Computed values

## tetragonal CoPd8 in No. 139
DFT (r2SCAN) results
bulk modulus K: 182 GPa